Computed values

formula  space group  theory  minimum optical phonon frequency ω_min at the Γ point (imaginary modes negative) [cm^-1]
Nb3MoAl2C2  P3m1  PBEsol  83.99